Simulation summary

Calculations on a 2D sheet of bismuth(III) telluride (Bi2Te3) (untwisted bilayer, Te over a subsurface Te site of the other layer) with HSE06 hybrid DFT yield a calculated smallest direct gap of 0.904 eV. With PBE+D3(BJ), we obtain for a 2D sheet of HfSeTe (bilayer, parallel stacking, Te over Hf) a density of states within about 0.2 eV of the Fermi level of 0.216 states/eV per atom and a binding energy of the two layers of 0.390 J/m². With PBE+D3(BJ), we obtain for ordered MoSTe0.5Se0.5 (space group R3m, rhombohedral) (superlattice with 1/1 periodicity) a formation energy of -0.71 eV per atom. Calculations on Sc2ZrAs2SeS (space group Pmmm) (1 + 1 superlattice) with DFT (PBEsol) yield a density of states within about 0.4 eV of the Fermi level of 0.359 states/eV per atom. Calculations on a 2D sheet of zirconium ditelluride (ZrTe2) (2L, θ = 180°, Te atop Te) with DFT (PBE) yield a density of states within about 0.2 eV of the Fermi level of 0.305 states/eV per atom. Calculations on a sheet of WS2 (two layers, turned 180°, S over W) with rev-vdW-DF2 yield an electron affinity of 4.05 eV. With rev-vdW-DF2, we obtain for ReTiS2TeSe (space group P3m1, trigonal) (superlattice with 1/1 periodicity) a formation energy of -0.61 eV per atom. With DFT (PBE), we obtain for Sn5PbCa2 (space group Pmmm, orthorhombic) (remark: doubtful: it includes the strain energy of another functional's geometry) a formation energy of -0.37 eV per atom. With MS2, we obtain for HgPbMg2Se4 (space group P3m1) (1 + 1 superlattice) a volume of 29.8 Å³ per atom. Calculations on a 2D sheet of Bi2Te2S (bilayer, parallel stacking, Te over S) with HSE06@PBE yield an electron affinity of 4.40 eV. With r²SCAN+D3(BJ), we obtain for a 2D sheet of bismuth trisulfide (Bi2S3) a formation energy of -0.42 eV per atom. Calculations on ordered KSn0.5Ge0.5Sb (space group P3m1, trigonal) (superlattice with 2/2 periodicity) with DFT (PBEsol) yield a volume of 33.6 Å³ per atom.